First-principles data

formula & case & functional & remark & ¹⁷O Fermi contact term [MHz] & principal ¹⁷O hyperfine coupling constant of smallest magnitude [MHz] & intermediate-magnitude principal component of the oxygen-17 hyperfine interaction [MHz] & largest-magnitude principal value of the ¹⁷O hyperfine tensor [MHz] \\
\hline
InGaZnO4 in the amorphous phase & O atom (neighbours Zn at 1.87 Å (which has 4 O), In at 2.08 Å (5 O), In at 2.16 Å (6 O), Zn at 2.32 Å (4 O); 2.36 Å from the defect) at an O vacancy holding two H (charge +1; as two H on metals; the missing O was bonded to 2 In, 1 Ga and 1 Zn; nearest metals Ga at 2.1 Å, In at 2.2 Å, Zn at 2.3 Å, In at 2.5 Å and Zn at 3.2 Å) & HSE06 on r2SCAN geometries & a learned potential made the glass; the structure isn't a minimum in HSE06; this form is never the stable one in HSE06 & -48.0 & -14.0 & -14.0 & -116 \\